* CsTl2NbTe4 (space group I-42m), (001) surface, 13.5 Å film: r2SCAN+D3(BJ) electron affinity 3.61 eV
* Ta2W9Mo, (10-10)-cut slab, parent-cubic {211} orientation, thickness of about 8 Å, with replacement of the outermost tungsten by cobalt: HSE12s computed band gap Eg 0.00 eV
* Sc2Ge (space group P4/nmm, no. 129), tin dopant on a germanium site, 1 in every 8 substituted: r2SCAN+SOC substitutional energy 0.50 eV
* Ca2Pd9Bi (space group P4/mmm, no. 123), zinc dopant on a palladium site (site 1 of 4), 1 in every 18 substituted: HSE06 substitutional energy -0.12 eV